Task: estimate the rev-vdW-DF2 result for CuBi (No. 51) (+2% biaxial strain in the (001) plane, other dimensions held) (remark: doubtful).
Answer: average DOS within approximately ±0.2 eV of the Fermi level 0.369 states/eV per atom

Task: estimate the r2SCAN result for Sr2PdAg (No. 225).
Answer: enthalpy of formation -0.40 eV per atom

Q: What does PET-OMat-S (machine-learned potential) give for UPtIn (No. 189) (remark: doubtful: it relaxed to a cell whose proportions differ from the given one's by over 8%)?
A: The enthalpy of formation is -0.47 eV per atom.

Task: estimate the r2SCAN result for Ru2Cu7Al3 (No. 119) (+3% biaxial strain in the (001) plane, other dimensions held).
Answer: average DOS within approximately ±0.4 eV of the Fermi level 0.386 states/eV per atom, DOS spin polarization near EF -12.81 %, highest spin magnetic moment among all atomic sites 0.851 μB, E_strain 21.75 meV per atom and direction-averaged in-plane stress σip (positive for tension) 8.436 GPa

Task: estimate the r2SCAN result for MoIr (No. 166) (remark: doubtful: two programs disagree under PBEsol).
Answer: real refractive index (589 nm) 3.994, 589 nm extinction coefficient 4.868 and 193 nm extinction coefficient 2.879

Task: estimate the PET-OMat-S (machine-learned potential) result for Hf2Ir2Co2InGa (P-4m2).
Answer: shear modulus (VRH average) 62.44 GPa, VRH-averaged elastic modulus E 166.1 GPa, elastic stiffness constant C11 277.3 GPa, elastic stiffness constant C12 98.01 GPa, elastic stiffness constant C13 123.5 GPa and elastic stiffness constant C33 220.1 GPa

Task: estimate the GW (G0W0 from r2SCAN) result for Si3Ge5 (No. 160).
Answer: calculated direct band gap 1.308 eV

Task: estimate the r2SCAN+D3(BJ) result for TiSn3SSe7 (Pm).
Answer: cell volume per atom 24.9 Å^3/atom